Relaxed structures from a DFT study of an ordered monolayer of the sulfonic acid C8H18O3S (R-SO3H → RSO3* + H*, R = octyl, H* on a surface anion) on bare AlN(10-10)

They can include metastable forms, forms that only their symmetry keeps from distorting, and reference structures, such as a clean host or a free molecule. Many lattices were held, and may come from another functional. Learned potentials proposed many of the starting structures, and made any amorphous part.

A slab (40 Al, 16 C, 36 H, 40 N, 6 O and 2 S atoms), relaxed in rev-vdW-DF2 with the first 40 atoms held:
140
Lattice="-13.2937 -1.4621 0 -0.3952 -5.8486 0 0 0 42" pbc="T T F"
N -5.389 -6.379 1
N -13.207 -4.917 1
N -2.651 -4.917 1
N -10.469 -3.455 1
N -7.731 -1.993 1
Al -12.383 -6.46 1.201
Al -9.645 -4.998 1.201
Al -6.907 -3.536 1.201
Al -4.17 -2.074 1.201
Al -1.432 -0.612 1.201
N -10.665 -6.383 1.84
Al -4.295 -5.133 1.763
N -7.927 -4.92 1.84
Al -12.113 -3.671 1.763
Al -1.557 -3.671 1.763
N -5.19 -3.458 1.84
Al -9.376 -2.209 1.763
N -13.008 -1.996 1.84
N -2.452 -1.996 1.84
Al -6.638 -0.747 1.763
N -4.031 -5.627 3.64
N -11.849 -4.165 3.64
N -1.293 -4.165 3.64
N -9.112 -2.703 3.64
N -6.374 -1.241 3.64
Al -10.961 -5.829 3.68
Al -0.405 -5.829 3.68
Al -8.223 -4.367 3.68
Al -5.485 -2.905 3.68
Al -2.747 -1.443 3.68
N -12.045 -7.092 4.535
Al -5.674 -5.846 4.512
N -9.308 -5.63 4.535
Al -2.936 -4.384 4.512
N -6.57 -4.168 4.535
Al -10.754 -2.921 4.512
Al -0.198 -2.921 4.512
N -3.832 -2.706 4.535
Al -8.017 -1.459 4.512
N -1.094 -1.244 4.535
Al -12.325 -6.567 6.346
N -5.41 -6.358 6.336
N -13.223 -4.891 6.346
N -2.664 -4.899 6.327
Al -6.851 -3.644 6.344
N -10.473 -3.437 6.33
N -7.741 -1.962 6.335
Al -9.575 -5.118 6.351
Al -4.114 -2.182 6.351
Al -1.372 -0.727 6.35
N -10.691 -6.358 7.241
Al -4.316 -5.104 7.225
N -7.93 -4.894 7.241
Al -12.113 -3.64 7.213
Al -1.596 -3.644 7.218
N -5.22 -3.428 7.236
Al -9.383 -2.179 7.223
N -13.007 -1.967 7.247
N -2.464 -1.969 7.225
Al -7.044 -6.574 7.259
N -4.029 -5.628 9.013
N -9.102 -2.702 9.021
Al -10.894 -5.838 9.067
Al -8.25 -4.406 9.059
N -11.829 -4.181 9.071
N -1.3 -4.195 9.067
Al -5.428 -2.898 9.066
Al -2.748 -1.464 9.083
N -6.377 -1.249 9.117
Al -0.048 -0.019 9.072
Al -0.277 -2.8 9.662
N -12.036 -7.12 9.898
Al -5.632 -5.848 9.914
N -9.305 -5.623 9.911
Al -3.008 -4.315 9.883
N -6.555 -4.198 9.882
Al -10.718 -2.93 9.892
N -3.824 -2.702 9.883
Al -8.081 -1.381 9.904
N -1.095 -1.258 9.894
H -12.162 -6.861 10.889
H -6.696 -3.894 10.856
O -2.909 -4.987 11.619
O -5.215 -5.881 11.73
O -10.352 -3.088 11.692
O -8.053 -2.174 11.656
H -2.985 -1.949 11.862
S -3.928 -5.649 12.503
S -9.236 -2.511 12.538
H -0.935 -3.391 12.697
C -2.939 -1.432 12.841
H -0.838 -0.925 12.845
H -8.256 -4.614 12.882
O -9.674 -1.402 13.344
H -3.713 -1.874 13.492
C -1.558 -1.463 13.485
C -8.751 -3.896 13.556
O -4.149 -4.893 13.708
C -1.119 -2.918 13.684
H -9.716 -4.338 13.86
H -12.637 -6.561 14.023
H -12.299 -4.069 14.094
H -1.954 -3.491 14.127
H -6.925 -3.125 14.424
H -1.589 -0.952 14.465
H -7.247 -6.27 14.579
C -13.183 -4.531 14.577
C -7.923 -3.454 14.761
C -12.894 -5.989 14.936
H -5.897 -5.225 15.024
H -8.418 -2.581 15.216
H -0.53 -4.979 15.334
H -5.104 -2.265 15.304
C -6.819 -5.682 15.415
H -13.353 -3.961 15.51
H -10.906 -2.367 15.541
H -10.829 -5.781 15.551
C -7.775 -4.558 15.819
C -11.781 -6.159 15.97
H -3.991 -1.068 15.983
H -8.773 -4.961 16.077
H -3.534 -4.155 16.07
C -4.874 -1.692 16.224
C -11.192 -1.759 16.418
C -6.049 -0.771 16.566
H -7.391 -4.085 16.741
H -2.418 -2.969 16.792
H -12.159 -2.164 16.769
H -12.006 -5.528 16.853
H -6.922 -1.378 16.871
C -3.325 -3.57 16.981
H -9.177 -1.488 17.213
C -4.51 -2.672 17.34
H -6.173 -6.013 17.452
C -10.148 -1.91 17.523
H -5.39 -3.299 17.575
H -3.094 -4.276 17.794
H -9.984 -2.967 17.789
H -4.286 -2.104 18.262
H -10.458 -1.377 18.437
